First-principles data

r²SCAN+D3(BJ) gives HfVSe2Te2 (P-3m1, trigonal) a heat of formation of -0.8 eV per atom.
OFR2 gives BaSc2As2 (I4/mmm) a heat of formation of -1.2 eV per atom.